Simulation summary

Compound & Space group & Theory & Vibrational free energy at 50 K [meV per atom] & Vibrational free energy at 100 K [meV per atom] & Vibrational free energy at 200 K [meV per atom] & Vibrational free energy at 298 K [meV per atom] & Vibrational free energy at 600 K [meV per atom] & Vibrational free energy at 1000 K [meV per atom] \\
\hline
CrAgTe$_2$ & R3m & r2SCAN+rVV10 & 22 & 15 & -13 & -51 & -214 & -490 \\
Th$_2$FeSe$_5$ & C2/c & DFT-r2SCAN & 22 & 16 & -9 & -45 & -202 & -469 \\
MnPdTeO6 & P-31c & r2SCAN+U & 72 & 71 & 64 & 49 & -29 & -188 \\
Sr3Fe3TaSi2O14 & P321 & r2SCAN+U & 71 & 69 & 59 & 41 & -49 & -222 \\
G-phase Al$_{16}$Ni$_7$Sc$_6$ & - & DFT-r2SCAN & 44 & 43 & 31 & 10 & -96 & -294 \\
MoLa$_2$O$_6$ & I4$_1$/acd & DFT-r2SCAN & 62 & 59 & 48 & 28 & -69 & -254 \\
AlBa$_2$GeP & P2$_1$/m & r2SCAN+rVV10 & 27 & 22 & -3 & -38 & -188 & -447 \\
HfCuRbSe$_2$S & Cmcm & DFT-r2SCAN & 25 & 20 & -4 & -39 & -191 & -451 \\
BaKPS$_4$ & Pnma & r2SCAN+rVV10 & 39 & 34 & 13 & -17 & -150 & -385 \\
SnIn$_4$CaS$_8$ & R3m & r2SCAN+rVV10 & 31 & 26 & 6 & -26 & -164 & -407 \\
Sr$_4$OBr$_6$ & P6$_3$mc & r2SCAN+rVV10 & 22 & 16 & -11 & -50 & -211 & -484 \\
CaY2Ge4O12 & Cmme & DFT-r2SCAN & 72 & 70 & 61 & 45 & -39 & -205 \\